First-principles data

compound, space group, case, method, remark, result
Cd3ZnS4, "P-43m, #215", -1% (001) biaxial strain, Stillinger-Weber (force field), without LO-TO splitting, top optical phonon 423 cm⁻¹
Fe2CoPt2Ir3, "Pmm2, #25", -, PW91, -, density of states within about 0.2 eV of the Fermi level 1.033 states/eV per atom; spin polarisation near the Fermi level 9.23 %; largest spin moment on one atom 2.871 μB
Sr2PbSnF8, P4mm, -, GLLB-SC, -, mean electron mass 0.66 electron masses
Sn2Ge2Se3Te, "Pm, #6", -0.75% (001) biaxial strain, rev-vdW-DF2, -, "energy relative to the unstrained cell 0.881 meV/atom; mean in-plane stress, positive in tension -0.602 GPa"
ZrRuC, "P-62m, #189", -1.2% (11-20) biaxial strain, PET-OMat-S (machine-learned potential), -, "energy relative to the unstrained cell 5.618 meV/atom; mean in-plane stress, positive in tension -5.817 GPa"
NiCuAl2, "P-6m2, #187", -, PBE, -, density 5.548 g/cm³; mean distance to the nearest neighbour 2.505 Å; lattice constant a 2.781 Å; lattice constant c 7.871 Å; mean distance from the Ni site to its 12 nearest neighbours 2.626 Å
TaMoC2, R-3m, at 9 GPa, RPBE, -, volume 10.7 Å³ per atom
Cd2SSe, "Pmn2_1, #31", -, HSE06, -, calculated band gap 1.81 eV